## clean Pt(111) surface after uptake of 1.2 H atoms/nm², 0.80 nm² cell
r²SCAN+rVV10 results
remark: from a provisional projection; r2SCAN+rVV10's magnetism here may be an artefact
baseline mean ICOHP per surviving Pt–Pt back bond, prior to modification, surface Pt that goes on to bond 1 added H: -1.08 eV
ICOHP_avg,after of retained Pt–Pt back bonds for surface Pt coordinated by 1 added H: -0.98 eV

## the reaction Ir(EtCp)(CO)2(g) + 1/2 O3(g) → Ir(s) + cyclo[C(CHCH3)CHCHCHCH](g) + 2 CO(g) + 1/2 O2(g) + 1/2 H2O(g)
optB88-vdW//rev-vdW-DF2 results
remark: this method missed its lab check, putting depositions too far uphill
ΔE_elec of reaction: 0.41 eV
Gibbs reaction energy at 200 °C, all gases at 1 bar each: -1.58 eV
Gibbs reaction energy at 300 °C, all gases at 1 bar each: -1.96 eV
Gibbs reaction energy at 400 °C, all gases at 1 bar each: -2.33 eV

## polar orthorhombic (Pca21) ZrO2 with Y on 12.5% of the cation sites and F on 6.25% of the anion sites, stress-free, one quasi-random Zr28Y4O60F4 cell, lowest unconstrained path found for polarization reversal in 32 formula units
r²SCAN results
remark: not checked against measurements
polarization switching barrier: 41.7 meV per formula unit

## amorphous oxide with a metal composition of In:Ga:Zn = 3:1:2, O atom (bonded to 2 In and 2 Zn; 3.26 Å from the defect) at an O vacancy (charge 0; the missing O was bonded to 1 In, 1 Ga and 2 Zn; nearest metals Ga at 1.8 Å, Zn at 1.9 Å, Zn at 2.4 Å, In at 2.5 Å and In at 3.4 Å)
LAK on r²SCAN geometries results
remark: such values missed their lab check; a learned potential made the glass; the sign means little, as η is near 1
¹⁷O NMR quadrupolar coupling parameter C_Q: -1.05 MHz